Simulation summary

## InGaZnO4 in the amorphous phase, O atom (bonded to 1 Ga and 2 Zn; to 1 In, 1 Ga and 2 Zn without the defect; 3.00 Å from the defect) at an O vacancy (charge +2; the missing O was bonded to 1 Ga and 2 Zn; nearest metals Zn at 2.2 Å, Ga at 2.5 Å, Zn at 2.8 Å, Ga at 3.1 Å and Ga at 3.5 Å)
LAK on r²SCAN geometries results
remark: such values missed their lab check; a learned potential made the glass
¹⁷O quadrupolar coupling constant C_Q: 4.56 MHz